DFT (r2SCAN) predicts that YCo4Sb2 (space group P42/mnm, tetragonal) has an intraband plasma frequency of 2.46 eV, an rms Fermi velocity ⟨v_F²⟩^(1/2) of 2.84 ×10⁵ m/s, a ρ0λ product of 30.3 ×10⁻¹⁶ Ω m², a lowest plasma frequency ωp of 1.73 eV, a Drude plasma energy (maximum over directions) of 3.50 eV and a resistivity × MFP along the best axis of 15.6 ×10⁻¹⁶ Ω m². DFT (r2SCAN) predicts that Mg3Pd2Sn (space group Cmmm) has an intraband plasma frequency of 5.10 eV, an rms Fermi velocity ⟨v_F²⟩^(1/2) of 8.58 ×10⁵ m/s, a ρ0λ product of 17.1 ×10⁻¹⁶ Ω m², a lowest plasma frequency ωp of 3.67 eV, a Drude plasma energy (maximum over directions) of 5.80 eV and a resistivity × MFP along the best axis of 13.4 ×10⁻¹⁶ Ω m². DFT (r2SCAN) predicts that MnRh3In2 (space group P-3m1, trigonal) has an intraband plasma frequency of 4.39 eV, an rms Fermi velocity ⟨v_F²⟩^(1/2) of 7.33 ×10⁵ m/s, a ρ0λ product of 19.8 ×10⁻¹⁶ Ω m², a lowest plasma frequency ωp of 3.90 eV, a Drude plasma energy (maximum over directions) of 4.62 eV and a resistivity × MFP along the best axis of 18.4 ×10⁻¹⁶ Ω m². DFT (r2SCAN) predicts that NiRu2Ga3 (space group P4/mmm, tetragonal) has an intraband plasma frequency of 5.25 eV, an rms Fermi velocity ⟨v_F²⟩^(1/2) of 5.51 ×10⁵ m/s, a ρ0λ product of 10.8 ×10⁻¹⁶ Ω m², a lowest plasma frequency ωp of 3.74 eV, a Drude plasma energy (maximum over directions) of 5.86 eV and a resistivity × MFP along the best axis of 8.45 ×10⁻¹⁶ Ω m². DFT (r2SCAN) predicts that ordered V3Ga0.5Al0.5 (space group Pm-3, cubic) has an intraband plasma frequency of 2.50 eV, an rms Fermi velocity ⟨v_F²⟩^(1/2) of 1.92 ×10⁵ m/s and a ρ0λ product of 16.7 ×10⁻¹⁶ Ω m². DFT (r2SCAN) predicts that Y2Ni2Sn (space group Immm) has an intraband plasma frequency of 3.61 eV, an rms Fermi velocity ⟨v_F²⟩^(1/2) of 3.88 ×10⁵ m/s, a ρ0λ product of 15.9 ×10⁻¹⁶ Ω m², a lowest plasma frequency ωp of 2.91 eV, a Drude plasma energy (maximum over directions) of 4.04 eV and a resistivity × MFP along the best axis of 13.8 ×10⁻¹⁶ Ω m². DFT (r2SCAN) predicts that Sr3Ir2As4 (space group C2/m, monoclinic) has an intraband plasma frequency of 2.66 eV, an rms Fermi velocity ⟨v_F²⟩^(1/2) of 4.09 ×10⁵ m/s, a ρ0λ product of 30.1 ×10⁻¹⁶ Ω m², a lowest plasma frequency ωp of 1.42 eV, a Drude plasma energy (maximum over directions) of 3.50 eV and a resistivity × MFP along the best axis of 18.2 ×10⁻¹⁶ Ω m². DFT (r2SCAN) gives Zr3CoN (space group Cmcm, orthorhombic) an intraband plasma frequency of 2.91 eV, an rms Fermi velocity ⟨v_F²⟩^(1/2) of 3.47 ×10⁵ m/s, a ρ0λ product of 21.3 ×10⁻¹⁶ Ω m², a lowest plasma frequency ωp of 2.37 eV, a Drude plasma energy (maximum over directions) of 3.60 eV and a resistivity × MFP along the best axis of 14.1 ×10⁻¹⁶ Ω m². DFT (r2SCAN) gives Ti4InSbN2 (space group P-6m2, hexagonal) an intraband plasma frequency of 3.51 eV, an rms Fermi velocity ⟨v_F²⟩^(1/2) of 2.88 ×10⁵ m/s, a ρ0λ product of 13.0 ×10⁻¹⁶ Ω m², a lowest plasma frequency ωp of 2.28 eV, a Drude plasma energy (maximum over directions) of 3.99 eV and a resistivity × MFP along the best axis of 9.92 ×10⁻¹⁶ Ω m². r²SCAN+rVV10 predicts that Y6Sb3AsSe2 (space group C2/m, monoclinic) has an intraband plasma frequency of 3.88 eV, an rms Fermi velocity ⟨v_F²⟩^(1/2) of 7.39 ×10⁵ m/s, a ρ0λ product of 24.6 ×10⁻¹⁶ Ω m², a lowest plasma frequency ωp of 3.63 eV, a Drude plasma energy (maximum over directions) of 4.00 eV and a resistivity × MFP along the best axis of 23.1 ×10⁻¹⁶ Ω m². DFT (r2SCAN) gives HfZr5 (space group Cmmm) an intraband plasma frequency of 5.61 eV, an rms Fermi velocity ⟨v_F²⟩^(1/2) of 4.46 ×10⁵ m/s, a ρ0λ product of 7.45 ×10⁻¹⁶ Ω m², a lowest plasma frequency ωp of 5.26 eV, a Drude plasma energy (maximum over directions) of 5.81 eV and a resistivity × MFP along the best axis of 6.86 ×10⁻¹⁶ Ω m². r²SCAN+rVV10 predicts that Sr2In3Bi3 (space group Pmmm, orthorhombic) has an intraband plasma frequency of 5.15 eV, an rms Fermi velocity ⟨v_F²⟩^(1/2) of 8.87 ×10⁵ m/s, a ρ0λ product of 17.6 ×10⁻¹⁶ Ω m², a lowest plasma frequency ωp of 3.87 eV, a Drude plasma energy (maximum over directions) of 5.75 eV and a resistivity × MFP along the best axis of 15.0 ×10⁻¹⁶ Ω m². DFT (r2SCAN) predicts that Ti3InGa2 (space group P4/mmm) has an intraband plasma frequency of 4.23 eV, an rms Fermi velocity ⟨v_F²⟩^(1/2) of 4.37 ×10⁵ m/s, a ρ0λ product of 12.5 ×10⁻¹⁶ Ω m², a lowest plasma frequency ωp of 2.44 eV, a Drude plasma energy (maximum over directions) of 4.89 eV and a resistivity × MFP along the best axis of 9.25 ×10⁻¹⁶ Ω m². DFT (r2SCAN) predicts that Hf4BN3 (space group Pm-3m, cubic) has an intraband plasma frequency of 5.72 eV, an rms Fermi velocity ⟨v_F²⟩^(1/2) of 7.66 ×10⁵ m/s and a ρ0λ product of 12.0 ×10⁻¹⁶ Ω m². DFT (r2SCAN) gives Ti2Rh2Cu2InAl (space group P-4m2, tetragonal) an intraband plasma frequency of 3.43 eV, an rms Fermi velocity ⟨v_F²⟩^(1/2) of 2.98 ×10⁵ m/s, a ρ0λ product of 12.8 ×10⁻¹⁶ Ω m², a lowest plasma frequency ωp of 3.36 eV, a Drude plasma energy (maximum over directions) of 3.55 eV and a resistivity × MFP along the best axis of 12.8 ×10⁻¹⁶ Ω m². DFT (r2SCAN) gives Rb7Au4Br (space group Cm, monoclinic) an intraband plasma frequency of 1.73 eV, an rms Fermi velocity ⟨v_F²⟩^(1/2) of 3.00 ×10⁵ m/s, a ρ0λ product of 52.5 ×10⁻¹⁶ Ω m², a lowest plasma frequency ωp of 0.89 eV, a Drude plasma energy (maximum over directions) of 2.63 eV and a resistivity × MFP along the best axis of 23.8 ×10⁻¹⁶ Ω m². DFT (r2SCAN) gives YFe3Si2 (space group P63/mmc, hexagonal) an intraband plasma frequency of 4.00 eV, an rms Fermi velocity ⟨v_F²⟩^(1/2) of 4.54 ×10⁵ m/s, a ρ0λ product of 15.4 ×10⁻¹⁶ Ω m², a lowest plasma frequency ωp of 2.66 eV, a Drude plasma energy (maximum over directions) of 4.52 eV and a resistivity × MFP along the best axis of 12.3 ×10⁻¹⁶ Ω m². r²SCAN+U gives SrFeOsO6 (space group P312, trigonal) an intraband plasma frequency of 0.48 eV, an rms Fermi velocity ⟨v_F²⟩^(1/2) of 0.76 ×10⁵ m/s, a ρ0λ product of 174 ×10⁻¹⁶ Ω m², a lowest plasma frequency ωp of 0.46 eV, a Drude plasma energy (maximum over directions) of 0.51 eV and a resistivity × MFP along the best axis of 152 ×10⁻¹⁶ Ω m². DFT (r2SCAN) predicts that praseodymium tetraboride (PrB4) (space group P4/mbm, tetragonal) has an intraband plasma frequency of 2.85 eV, an rms Fermi velocity ⟨v_F²⟩^(1/2) of 6.05 ×10⁵ m/s, a ρ0λ product of 39.0 ×10⁻¹⁶ Ω m², a lowest plasma frequency ωp of 2.56 eV, a Drude plasma energy (maximum over directions) of 3.36 eV and a resistivity × MFP along the best axis of 27.8 ×10⁻¹⁶ Ω m². DFT (r2SCAN) predicts that Ti4W2Ga3C3 (space group C2/c) has an intraband plasma frequency of 2.94 eV, an rms Fermi velocity ⟨v_F²⟩^(1/2) of 3.75 ×10⁵ m/s, a ρ0λ product of 23.5 ×10⁻¹⁶ Ω m², a lowest plasma frequency ωp of 1.98 eV, a Drude plasma energy (maximum over directions) of 3.43 eV and a resistivity × MFP along the best axis of 17.9 ×10⁻¹⁶ Ω m². DFT (r2SCAN) predicts that TiIr2Ga2 (space group Pmmn) has an intraband plasma frequency of 3.51 eV, an rms Fermi velocity ⟨v_F²⟩^(1/2) of 4.24 ×10⁵ m/s, a ρ0λ product of 17.8 ×10⁻¹⁶ Ω m², a lowest plasma frequency ωp of 2.68 eV, a Drude plasma energy (maximum over directions) of 3.90 eV and a resistivity × MFP along the best axis of 14.9 ×10⁻¹⁶ Ω m². DFT (r2SCAN) predicts that Y6Ni2Al (space group Immm, orthorhombic) has an intraband plasma frequency of 1.60 eV, an rms Fermi velocity ⟨v_F²⟩^(1/2) of 1.59 ×10⁵ m/s, a ρ0λ product of 35.0 ×10⁻¹⁶ Ω m², a lowest plasma frequency ωp of 1.49 eV, a Drude plasma energy (maximum over directions) of 1.78 eV and a resistivity × MFP along the best axis of 29.5 ×10⁻¹⁶ Ω m². DFT (r2SCAN) gives Ta3PdCu (space group I4mm, tetragonal) an intraband plasma frequency of 4.44 eV, an rms Fermi velocity ⟨v_F²⟩^(1/2) of 4.71 ×10⁵ m/s, a ρ0λ product of 12.6 ×10⁻¹⁶ Ω m², a lowest plasma frequency ωp of 2.61 eV, a Drude plasma energy (maximum over directions) of 5.11 eV and a resistivity × MFP along the best axis of 9.47 ×10⁻¹⁶ Ω m². DFT (r2SCAN) predicts that Y2PtAg3 (space group Pmm2) has an intraband plasma frequency of 4.51 eV, an rms Fermi velocity ⟨v_F²⟩^(1/2) of 5.28 ×10⁵ m/s, a ρ0λ product of 13.8 ×10⁻¹⁶ Ω m², a lowest plasma frequency ωp of 3.47 eV, a Drude plasma energy (maximum over directions) of 5.39 eV and a resistivity × MFP along the best axis of 10.2 ×10⁻¹⁶ Ω m². DFT (r2SCAN) predicts that NiRu2Ir2 (space group C2/c, monoclinic) has an intraband plasma frequency of 3.59 eV, an rms Fermi velocity ⟨v_F²⟩^(1/2) of 2.50 ×10⁵ m/s, a ρ0λ product of 10.8 ×10⁻¹⁶ Ω m², a lowest plasma frequency ωp of 3.26 eV, a Drude plasma energy (maximum over directions) of 4.00 eV and a resistivity × MFP along the best axis of 9.09 ×10⁻¹⁶ Ω m². DFT (r2SCAN) predicts that Hf2ZrCu4Ge4 (space group Immm, orthorhombic) has an intraband plasma frequency of 3.60 eV, an rms Fermi velocity ⟨v_F²⟩^(1/2) of 4.41 ×10⁵ m/s, a ρ0λ product of 18.2 ×10⁻¹⁶ Ω m², a lowest plasma frequency ωp of 3.32 eV, a Drude plasma energy (maximum over directions) of 4.01 eV and a resistivity × MFP along the best axis of 14.8 ×10⁻¹⁶ Ω m². DFT (r2SCAN) predicts that Ba2Pd4Sn3Ge (space group P-4m2, tetragonal) has an intraband plasma frequency of 4.31 eV, an rms Fermi velocity ⟨v_F²⟩^(1/2) of 5.65 ×10⁵ m/s, a ρ0λ product of 15.6 ×10⁻¹⁶ Ω m², a lowest plasma frequency ωp of 2.76 eV, a Drude plasma energy (maximum over directions) of 4.91 eV and a resistivity × MFP along the best axis of 11.8 ×10⁻¹⁶ Ω m². DFT (r2SCAN) gives Sc6BiAs2P3 (space group C2/m, monoclinic) an intraband plasma frequency of 2.45 eV, an rms Fermi velocity ⟨v_F²⟩^(1/2) of 5.77 ×10⁵ m/s, a ρ0λ product of 48.9 ×10⁻¹⁶ Ω m², a lowest plasma frequency ωp of 2.31 eV, a Drude plasma energy (maximum over directions) of 2.63 eV and a resistivity × MFP along the best axis of 44.0 ×10⁻¹⁶ Ω m². DFT (r2SCAN) predicts that Mn5Si3-type Zr5Si3 (space group P63/mcm, hexagonal) has an intraband plasma frequency of 2.78 eV, an rms Fermi velocity ⟨v_F²⟩^(1/2) of 3.98 ×10⁵ m/s, a ρ0λ product of 26.4 ×10⁻¹⁶ Ω m², a lowest plasma frequency ωp of 2.42 eV, a Drude plasma energy (maximum over directions) of 3.38 eV and a resistivity × MFP along the best axis of 19.2 ×10⁻¹⁶ Ω m². r²SCAN+rVV10 gives FeNbSe3 (space group P21/m, monoclinic) an intraband plasma frequency of 0.87 eV, an rms Fermi velocity ⟨v_F²⟩^(1/2) of 2.03 ×10⁵ m/s, a ρ0λ product of 160 ×10⁻¹⁶ Ω m², a lowest plasma frequency ωp of 0.30 eV, a Drude plasma energy (maximum over directions) of 1.43 eV and a resistivity × MFP along the best axis of 64.5 ×10⁻¹⁶ Ω m². DFT (r2SCAN) gives Y3NiSe2 (space group Immm, orthorhombic) an intraband plasma frequency of 1.67 eV, an rms Fermi velocity ⟨v_F²⟩^(1/2) of 2.24 ×10⁵ m/s, a ρ0λ product of 45.2 ×10⁻¹⁶ Ω m², a lowest plasma frequency ωp of 0.92 eV, a Drude plasma energy (maximum over directions) of 2.02 eV and a resistivity × MFP along the best axis of 27.6 ×10⁻¹⁶ Ω m². DFT (r2SCAN) gives Ba6Au2P (space group Pnnm, orthorhombic) an intraband plasma frequency of 1.47 eV, an rms Fermi velocity ⟨v_F²⟩^(1/2) of 2.25 ×10⁵ m/s, a ρ0λ product of 55.3 ×10⁻¹⁶ Ω m², a lowest plasma frequency ωp of 1.25 eV, a Drude plasma energy (maximum over directions) of 1.71 eV and a resistivity × MFP along the best axis of 45.7 ×10⁻¹⁶ Ω m².